Calculated properties

r²SCAN+rVV10 with HSE06 band edges gives a film of YMg(100) (Pm$\bar{3}$m) on RuS$_{2}$(100) (Pa$\bar{3}$) (remark: this method failed a lab check: a barrier's change between two metals on one substrate) an n-type Schottky barrier height of 0.29 eV and a p-type Schottky barrier height of 1.46 eV.

r²SCAN with HSE06 band edges predicts that LaGe on c-BN(001) (remark: this method failed its lab check) has an n-type Schottky barrier height of 2.81 eV and a p-type Schottky barrier height of 2.97 eV.